1. OH-terminated amorphous SiO$_{2}$ (4.1 OH nm⁻²), band of the Si-O stretch of OH bonded to Si (mixed with the motion of the slab's own bonds; the lower in wavenumber of 2 such; 4 modes per cell) at the reacting site before the step O-H* + SiMe3(NEt2) → O-SiMe2(NEt2)* + CH4, 1.5 nm² per periodic cell: PBEsol (remark: one small patch, and a learned potential made the glass) ⟨d⟩ of the stretching bonds 1.632 Å